G0W0@ωB97X-D3(BJ)//ωB97X-D3(BJ) predicts that gaseous MnCp(C2Me2)(CO) (name: (2-butyne)(carbonyl)(cyclopentadienyl)manganese) (remark: not checked against measurements; a ground state's spin is unsure) has an ionization energy of occupied level 1, counted from the highest, degenerate levels grouped of 6.5 eV, an ionization energy of occupied level 2, counted from the highest, degenerate levels grouped of 6.6 eV, an ionization energy of occupied level 3, counted from the highest, degenerate levels grouped of 7.7 eV, an ionization energy of occupied level 4, counted from the highest, degenerate levels grouped of 7.9 eV, an ionization energy of occupied level 5, counted from the highest, degenerate levels grouped of 8.1 eV and an ionization energy of occupied level 6, counted from the highest, degenerate levels grouped of 8.9 eV.
optB88-vdW//rev-vdW-DF2 gives the reaction CH$_{3}$CH$_{2}$OH* → CH$_{2}$CH$_{2}$OH* + H* on Ru(0001) precovered with 1.3 COD per nm² (1.59 nm² cell, cod: 1,5-cyclooctadiene) (remark: the same calculation in rev-vdW-DF2 missed its lab check on clean surfaces' barriers) an activation energy (E$_{a}$) relative to the adsorbed reactant state of 0.85 eV and a reverse activation barrier from the separately adsorbed products of 0.86 eV.
DFT-r2SCAN gives beryllium telluride (F$\bar{4}$3m, #216) (in shear on (111) along [1-10], other stresses relaxed) a true shear stress at a shear strain of 1.4% of 0.50 GPa, a true shear stress at a shear strain of 3.5% of 1.25 GPa, a true shear stress at a shear strain of 7% of 2.46 GPa, a true shear stress at a shear strain of 10.5% of 3.57 GPa, a true shear stress at a shear strain of 14% of 4.56 GPa and a true shear stress at a shear strain of 17.5% of 5.41 GPa.
rev-vdW-DF2//r2SCAN+rVV10 predicts that the etch step (*Ge)GeBr3 → *GeBr + GeBr2(g) (GeBr2 leaving; once the site has reacted with 2 Br2) on Ge(100)-(2×1), with one Br on each dimer atom (1.28 nm² cell) (remark: not checked against measurements; includes the strain of a crowded layer; may include the relief of strain in an etched pit; other bonds change too) has a ΔE$_{rxn}$ to the adsorbed (pre-desorption) products of -0.86 eV.
one-shot HSE06 on r2SCAN+rVV10 orbitals and geometries predicts that a free-standing (001) film of 6 cation layers cut from polar orthorhombic (Pca21) HfO2 (polar axis c, with 1 H2O taken up on each face per 26 Å² cell, faces named by its polarization as cut) (remark: not checked against measurements; the film left that phase as it relaxed, and what it became depends on the search) has a surface excess energy per unit area relative to the parent crystal and gaseous H$_{2}$O at 0 K, averaged over both sides of 0.415 J m-2 and an energy above the monoclinic bulk (space group P21/c), with H$_{2}$O referenced to the free molecule at 0 K of 185.1 meV per cation.
DFT-r2SCAN gives grain-boundary diffusion of Zr along the Σ11 (113)[1$\bar{1}$0] symmetric tilt boundary of fcc Al (remark: this method missed its lab check) a solute segregation energy from the preferred site in bulk aluminum (negative for binding) of -0.46 eV.
HISS gives the point defect Ir$_{\mathrm{Zr}}$ in monoclinic zirconia (P2$_{1}$/c, #14) (net spin 2 μB at charge +1 and 1 μB at charge 0) (remark: the spin is unsure; such values missed their lab check) a full width at half maximum of the emission band at 0 K for electron capture at charge +1 of 0.56 eV.
PBE0-D3(BJ)/SMD//B3LYP-D4 predicts that the aqueous cleavage of the Si-Si bond of SiH2-Si on an edge of a ten-atom cage cut from silicon and capped with H, as on a (100) face (a cluster model of silicon) by acid hydrolysis with H3O⁺ (3 further explicit waters, etchant at 1 mol/L, direct path with no adduct) (remark: this method missed its lab check; probably too high, as the hydronium must stay beside the bond) has an overall free-energy barrier ΔG‡ (25 °C, largest climb from the reactants or any earlier minimum) of 170.8 kJ/mol and a log₁₀(k$_{TST}$/s⁻¹) per bond (25 °C, [etchant] = 1 M) of -17.1.
HSE06 on r2SCAN geometries gives an O atom (bonded to 3 Ga at 1.82 to 1.93 Å) in a-GaZnO (Ga:Zn = 5:1) (defect-free, quenched sample 8) (remark: such values missed their lab check; a learned potential made the glass) a NQCC C_Q for ¹⁷O of 5.75 MHz.
optB88-vdW//rev-vdW-DF2 gives the splitting of surface-bound CH$_{3}$CH(CH$_{3}$)NC(CH$_{2}$)NCH(CH$_{2}$)CH$_{2}$ into surface-bound CH$_{3}$C(CH$_{3}$)NC(CH$_{2}$)NCH(CH$_{2}$)CH$_{2}$ and one hydrogen adatom on the nickel/silicon-terminated (010) face of NiSi (b the shortest axis, c the longest) (remark: the same calculation in rev-vdW-DF2 missed its lab check) an activation energy (E$_{a}$) relative to the adsorbed reactant state of 1.04 eV.
r2SCAN on r2SCAN+rVV10 geometries gives the reaction Ti-O + H2 → Ti-H + H-O of one molecule with one Ti-O bond in amorphous SrTiO3 (lowest found in a search over such bonds) (remark: barely checked against measurements; a learned potential made the glass; probably about 0.2 eV too low, to judge by coupled cluster on molecules; the search is unsure in glasses with a metal; reducing the cations instead may be far more favourable; the attacked bond doesn't fully break) a transition state energy E$_{TS}$ (referenced to the free gas and pristine glass) of 0.85 eV.
DFT-r2SCAN predicts that C on O's site near the interface of amorphous SiO2 on β-Ga2O3(-201) (3.2 Å into the β-Ga2O3 from interface 1) (remark: one site in one model; a metastable level in HSE06; the same calculation in HSE06 missed its lab check) has a (+1/0) CTL referenced to the VBM of β-Ga$_{2}$O$_{3}$ of 1.65 eV, a (0/-1) CTL referenced to the VBM of β-Ga$_{2}$O$_{3}$ of 1.73 eV and a (-1/-2) CTL referenced to the VBM of β-Ga$_{2}$O$_{3}$ of 1.46 eV.
DFT-r2SCAN predicts that an ordered alloy with Ta substituting for 1 of 8 Ti atoms in titanium nitride (Fm$\bar{3}$m, #225) (neutral Ti7TaN8 cell of symmetry Fm-3m, in tension along [100], other stresses relaxed) has a shortest Ti–N bond length at peak stress among bonds present in the unstrained crystal of 2.07 Å, a d$_{max}$(Ti–N) at peak stress over pairs that are neighbors at zero strain of 2.46 Å, a shortest Ta–N bond length at peak stress among bonds present in the unstrained crystal of 2.11 Å and a d$_{max}$(Ta–N) at peak stress over pairs that are neighbors at zero strain of 2.33 Å.
DFT-HSE06 predicts that interstitial O near the HfSiO$_{4}$/Si(001) interface (7.1 Å into the amorphous HfSiO4 from interface 2, the lower (001) face of Si against HfSiO4, bonded to 1 Hf + 1 O at charge 0, bonded to 1 Hf + 1 Si at charge -2) (remark: one site in one model) has a net spin moment of the cell at charge -2 of 0.00 μB, a shortest bond length of the O atom, to Si, charge state -2 of 1.600 Å and an atomic charge of O in the intrinsic atomic orbital basis, charge state -2 of -0.90 e.
r2SCAN+rVV10 predicts that a bilayer of GaSe-type GaInS2 (S-In-Ga-S from the bottom) on SnS2 with its upper layer shifted 7/12 of the cell's long diagonal from AbC CaaC stacking (sites lettered from the bottom, anions in capitals, strained to a common lattice, AbC AbbA is at 1/3) (remark: not checked against measurements) has an energy relative to AbC AbbA stacking of 5.70 meV per unit cell, an interlayer separation measured between the facing planes of atoms of 3.147 Å and an electrostatic potential difference (vacuum above minus vacuum below) of 434.5 mV.
DFT-r2SCAN predicts that a Zn atom (bonded to 4 O at 1.93 to 2.04 Å) in amorphous Ga-Zn oxide (Ga:Zn = 1:5) (defect-free, quenched sample 6) (remark: such values missed their lab check; a learned potential made the glass) has a ⁶⁷Zn quadrupolar coupling constant C_Q of 20.3 MHz and an electric field gradient asymmetry parameter of 0.78.
optB88-vdW//rev-vdW-DF2 gives SiF$_{2}$I$_{2}$ on the Si-terminated ZrSi$_{2}$(021) surface (axes c < a < b) (remark: the same calculation in rev-vdW-DF2 missed its lab check on binding energies; some starts fell apart, so it may be short-lived) a Gibbs adsorption energy within the harmonic approximation at 200 °C and 10 Pa of 0.61 eV, a Gibbs adsorption energy within the harmonic approximation at 300 °C and 10 Pa of 0.87 eV and a Gibbs adsorption energy within the harmonic approximation at 400 °C and 10 Pa of 1.12 eV.
DD-PBE0 on HSE06 geometries predicts that the point defect W$_{\mathrm{Ti}}$ in rutile titanium dioxide (P4$_{2}$/mnm, #136) (charge 0, spin 1, about Cs symmetry, nucleus: O with 2 Ti at 1.96 to 2.02 Å and 1 W at 1.98 Å, 3.47 Å from the atom with the most spin, mean of 2 alike) has a ¹⁷O isotropic hyperfine coupling constant of 0.77 MHz, a ¹⁷O dipolar hyperfine coupling T (A∥ = a$_{iso}$ + 2T) of -3.05 MHz, an e²qQ/h for ¹⁷O of -1.58 MHz and a net unpaired spin inside the atomic Voronoi polyhedron of 0.045 electrons.
r2SCAN ΔSCF on r2SCAN+rVV10 geometries gives an O atom (bonded to N and Ga of the surface) of adsorbed atomic O on bare GaN(10-10) (coverage 1.01 per nm²) (remark: not checked against measurements) an O 1s CLS relative to O coordinated to 2 H in an isolated H$_{2}$O molecule of -4.46 eV, an initial-state contribution to the O 1s core-level shift relative to O bonded to 2 H in gas-phase H$_{2}$O of -0.02 eV and a screening term in ΔE$_{B}$(O 1s) relative to O bound to 2 H in H$_{2}$O(g) of -4.44 eV.
HSE06 on r2SCAN+rVV10 geometries gives antipolar orthorhombic (Pbca) ZrO2 with S on 1.56% of the anion sites (stress-free, Zr32O63S cell) (remark: not checked against measurements) a top of the occupied states relative to that of the polar Pca2_1 phase, anion-aligned of -0.05 eV and a conduction band minimum relative to that of the polar Pca21 phase (aligned at the anions) of -0.14 eV.
DFT-r2SCAN predicts that an interfacial N-vacancy–OH complex at the Si$_{3}$N$_{4}$/Si(001) heterojunction (0.1 Å into the Si from interface 1) (remark: one site in one model; the passivant doesn't stay bonded at the defect; not checked against measurements) has a free-radical OH binding energy (positive for binding), total charge +1 unchanged of 5.84 eV, a free-radical OH binding energy (positive for binding), total charge 0 unchanged of 6.85 eV, a free-radical OH binding energy (positive for binding), total charge -1 unchanged of 5.19 eV, an E$_{bind}$ (> 0 for bound) with respect to free OH•, E$_{F}$ at VBM(Si) of 6.75 eV, an E$_{b}$ relative to an isolated OH radical (positive if bound), E$_{F}$ at midgap of Si of 6.85 eV and a binding energy (positive if bound) relative to a free OH radical, Fermi level at the CBM of Si of 6.65 eV.
HSE06 on r2SCAN geometries predicts that an O atom (bonded to 1 In and 4 Zn; to 1 In and 3 Zn without the defect; 3.64 Å from the defect) at an O vacancy holding one H (charge -1; as H on metal; the missing O was bonded to 2 In and 2 Zn; nearest metals Zn at 1.9 Å, In at 1.9 Å, Zn at 2.1 Å, In at 2.4 Å and Zn at 2.7 Å) in amorphous In-Zn oxide (In:Zn = 1:3) (remark: such values missed their lab check; a learned potential made the glass; it may ionize in a larger cell; metals trap two of the electrons, and in HSE06 such forms are almost never as stable as charge +1) has a NQCC C_Q for ¹⁷O of 2.33 MHz.
DFT-r2SCAN predicts that an ordered alloy with S on 1 of 16 Mo sites in Mo (Im-3m) (neutral Mo15S cell of symmetry P4mm, in tension along [100], other stresses relaxed) (remark: the cell distorts with no load, and only one orientation of that was followed) has a strain energy at 15% tensile strain of 209.6 meV/atom, a strain energy at 17.5% tensile strain of 257.0 meV/atom and a strain energy at 20% tensile strain of 302.9 meV/atom.
RPBE//r2SCAN+rVV10 predicts that the reaction Si-H* + Zr(NEtMe)4 → Si-Zr(NEtMe)3* + HNEtMe (ligand exchange on a hydrogen-ended surface) on Si(100)-(2×1) with a monolayer of hydrogen (one H on every dimerized Si) (1.18 nm² cell) (remark: not checked against measurements) has an E(pre-reaction complex) − E(surface) − E(gas-phase reactant) of 0.71 eV, a reaction energy with reactants and products at infinite separation of 0.55 eV, an E(separated products) − E(separated reactants) at the best site found of 0.53 eV, a reaction energy from isolated reactants to adsorbed products (before desorption) of 1.56 eV and a gaseous product desorption energy of -1.01 eV.